1. LaCu2AlO4 (C2/m): SevenNet-l3i5+D3(BJ) (machine-learned potential) lowest ω_opt(Γ) (< 0 if imaginary) 96.68 cm-1
2. In2GaN3 (Imm2): r2SCAN lowest ω_opt(Γ) (< 0 if imaginary) 108.0 cm-1
3. TiTaN2 (R-3m): PBE lowest ω_opt(Γ) (< 0 if imaginary) 121.7 cm-1
4. Zn2Cl3Br (P3m1): PET-OMat-S+D3(BJ) (machine-learned potential) lowest ω_opt(Γ) (< 0 if imaginary) 24.69 cm-1
5. NaCuF2 (P4/mmm): SevenNet-l3i5 (machine-learned potential) lowest ω_opt(Γ) (< 0 if imaginary) 93.45 cm-1
6. CuCNSe (R3m): MACE-MPA-0 (machine-learned potential) lowest ω_opt(Γ) (< 0 if imaginary) 87.48 cm-1
7. SiSn (P-3m1): LDA lowest ω_opt(Γ) (< 0 if imaginary) 47.08 cm-1
8. ThV2H2 (P6/mmm): PBEsol lowest ω_opt(Γ) (< 0 if imaginary) 142.3 cm-1
9. WMoS2Se2 (P-6m2), -1% uniaxial strain along [1-100]: PET-OMat-S+D3(BJ) (machine-learned potential) lowest ω_opt(Γ) (< 0 if imaginary) 24.13 cm-1
10. w-boron nitride: PET-OMat-S+D3(BJ) (machine-learned potential) lowest ω_opt(Γ) (< 0 if imaginary) 459.3 cm-1
11. Sc5AlN6 (Cm): PET-OMAD-S (machine-learned potential) lowest ω_opt(Γ) (< 0 if imaginary) 150.0 cm-1
12. HfZr (P-6m2), (0001) biaxial strain, ε = -1%: LDA lowest ω_opt(Γ) (< 0 if imaginary) 69.70 cm-1
13. NiMoP2 (P6_3/mmc), uniaxially strained by +2.4% along [0001], zero transverse strain: PBE lowest ω_opt(Γ) (< 0 if imaginary) 109.5 cm-1
14. MnFe2Pd2Ni7 (P4mm): PET-OMat-S (machine-learned potential) lowest ω_opt(Γ) (< 0 if imaginary) 101.7 cm-1
15. wurtzite beryllium oxide (P6_3mc): PBEsol lowest ω_opt(Γ) (< 0 if imaginary) 323.7 cm-1, relative permittivity εr (electronic contribution, averaged over directions) 3.124 [experimental value: electronic permittivity = 2.95 (square of refractive index)]
16. Cu3N (Pm-3m), -3.6% uniaxial strain along [001], other dimensions held: PBEsol lowest ω_opt(Γ) (< 0 if imaginary) 83.05 cm-1
17. titanium orthosilicate (Pmc2_1): rigid-ion Morse (force field) lowest ω_opt(Γ) (< 0 if imaginary) 28.12 cm-1
18. aluminum phosphate (I-4): PBEsol lowest ω_opt(Γ) (< 0 if imaginary) 112.8 cm-1
19. hcp silver (P6_3/mmc): PBE+D4 lowest ω_opt(Γ) (< 0 if imaginary) 72.33 cm-1
20. Hf2TiCN2 (P-3m1): SevenNet-0 (machine-learned potential) lowest ω_opt(Γ) (< 0 if imaginary) 100.8 cm-1
21. CuAu-type InGaP2: SevenNet-0 (machine-learned potential) lowest ω_opt(Γ) (< 0 if imaginary) 86.10 cm-1
22. hafnium oxide (Pnma), with the lattice vectors of TiO2: PBE lowest ω_opt(Γ) (< 0 if imaginary) 47.78 cm-1, relative permittivity εr (electronic contribution, averaged over directions) 3.344, long-wavelength index of refraction (isotropic average) 1.829 [experimental value: unstrained HfO2 (phase not stated): electronic permittivity = 4 (refractive index squared), refractive index = 2.122 (at 589 nm)]
23. InGa3N3As (Cm): PET-OMat-S (machine-learned potential) lowest ω_opt(Γ) (< 0 if imaginary) 79.94 cm-1
24. copper(II) sulfide (P4_2/mmc), at 5 GPa: LDA lowest ω_opt(Γ) (< 0 if imaginary) 127.8 cm-1